DFT results

NH2/NH3-terminated AlN(0001) (3:1, one adsorbate on each top Al atom), surface N atom (bonded to 3 H and Al; donating an H bond to Cl, donating 2 H bonds to N; 0.1 Å below the adsorbate-free surface's top heavy atom) beside reacted HCl (split into Cl (with no bond to the surface) and H (on N)), adsorbed at a surface density of 1.00 × 10¹⁴ per cm²; r2SCAN ΔSCF on r2SCAN+rVV10 geometries (remark: its lab check passed, but had no case like this; the slab has an unscreened polarization field; other products may be lower); final-state (screening) part of the N 1s shift (relative to the substrate's own line) 1.09 eV
Si3N4/Al0.25Ga0.75N (polar faces), N atom (bonded to 3 Ga at 1.86 to 1.87 Å; 5.6 Å from the defect's centre; 0.8 Å into the Al0.25Ga0.75N from the interface at the N face (000-1) of Al0.25Ga0.75N) at an N vacancy (charge -1; 1.4 Å into the amorphous Si3N4 from the interface at the N face (000-1) of Al0.25Ga0.75N) in a stack; PBEsol ΔSCF on HSE06 geometries (remark: atoms' shifts narrowly missed their lab check; one small model of the interface); final-state (screening) part of the N 1s shift (relative to the mean line inside the Al0.25Ga0.75N without the defect) -0.13 eV
Si3N4/GaN (polar faces), N atom (bonded to 3 Si at 1.69 to 2.14 Å; 2.7 Å from the defect's centre; 3.4 Å into the amorphous Si3N4 from the interface at the Ga face (0001) of GaN) at an N vacancy (charge -1; 3.7 Å into the amorphous Si3N4 from the interface at the Ga face (0001) of GaN) in a stack; PBEsol ΔSCF on HSE06 geometries (remark: atoms' shifts narrowly missed their lab check; one small model of the interface; includes a wider rearrangement of the stack; atoms move off their sites); final-state (screening) part of the N 1s shift (relative to the same atom without the defect) -0.57 eV
Si(001) with an overlayer of Si4O5N2, N atom (bonded to 4 Si at 1.79 to 2.02 Å; 5.9 Å from the defect's centre; 1.7 Å into the amorphous Si4O5N2 from the interface) at a Si vacancy (charge 0; 1.8 Å into the Si from the interface) in a stack; PBEsol ΔSCF on HSE06 geometries (remark: atoms' shifts narrowly missed their lab check; one small model of the interface; atoms move off their sites); final-state (screening) part of the N 1s shift (relative to the same atom without the defect) -0.58 eV